2H-WSe2 [#194], As_{Se}, sublattice concentration 1/16 by DFT (PBE) (remark: doubtful: it includes the strain energy of another functional's geometry) -> substitution energy 1.51 eV
intermetallic IrCu5 [#12], (100) facet, film 12.5 angstroms in thickness by DFT (PBEsol) -> density of states N(E) averaged over approximately EF ± 0.2 eV 0.552 states/eV per atom
GeSi2N4 [#11], (010) facet, film 7.4 angstroms in thickness by PBE+D3(BJ) (remark: doubtful: it includes the strain energy of another functional's geometry) -> specific surface energy 2.73 J/m^2
ordered Cd0.5Hg0.5Te [#156], (11-20) facet, film 9.2 angstroms in thickness by HSE06 hybrid DFT -> ionisation energy 5.67 eV
ordered In0.5Ga0.5AlO3 [#146], Pb_{In}, sublattice concentration 1/4 by DFT (PBEsol) -> total spin moment ms of the cell 0.924 Bohr magnetons, highest spin magnetic moment among all atomic sites 0.235 Bohr magnetons
Ti2HfCN2 [#156] by MACE-MPA-0 (machine-learned potential) -> bulk modulus K 275 GPa
In5GaAs6 [Cm], (010) surface, 13.0 Å film by DFT (PBE) -> ionisation energy 4.81 eV
TiCoSi [Pnma] by r2SCAN meta-GGA -> theoretical VBM–CBM gap 0.00 eV